Calculated properties

## Tl2HgSb2Te5 in R3m
HSE06 results
calculated band gap: 0.6 eV

## SrAl2SiN4 in Pc
r²SCAN results
volume: 12 Å³ per atom

## La7Ir2Sb2P4 in P-3m1
the learned potential PET-MAD, at its own relaxed structure and not DFT's results
volume in a learned potential, at its own relaxed structure: 28.05 Å³ per atom
formation energy in a learned potential, at its own relaxed structures: -1.467 eV per atom
energy above rivals in a learned potential, at its own relaxed structures: 47 meV per atom

## sodium cyanate in Fdd2
PBE results
shear modulus: 5.9 GPa
Young's modulus: 15 GPa